DFT results

Compound, Symmetry, Case, Functional, Remark, Result
HfNTiZn, No. 63, (001)-oriented surface, DFT (r2SCAN), -, surface energy 1.88 J/m2
AuF6Rh, No. 148, -, DFT (r2SCAN), -, density 6.60 g/cm³; energy above competing phases 51 meV/atom; cohesive energy 3.20 eV/atom
AsTi, No. 194, (20-21)-oriented surface, DFT (r2SCAN), -, surface energy 1.25 J/m2
"ZnTe doped to 10^17 atoms/cm³ with phosphorus and to 10^17.5 atoms/cm³ with sulfur (grown at 900 °C, anion share 0.2)", -, -, HSE (33% exact exchange) defect energies in mass action, -, log10 of the holes per cm³ 16.97; log10 of the compensating charge per cm³ 12.88; supersaturation -0.902 eV
"GaAs: GaAs with 3 As removed, in charge state −1, structure c16559", -, -, DFT (r2SCAN), -, energy from the start -0.47 eV
AlRu2Th2, No. 71, -, DFT (r2SCAN), -, volume 21.3 Å³/atom
BeO7Si2Sr2, No. 113, -, DFT (r2SCAN), -, volume 12.5 Å³/atom
"NbN/(AlN)_10/GaN heterostructure (ε = +0%, In position: channel plane 2)", -, -, LDA, planes in order from the GaN, sheet density 32.9 10¹²/cm²; least buckling of a nitride plane 0.54 Å; depth of the electron gas 3.39 Å; subband splitting 0.871 eV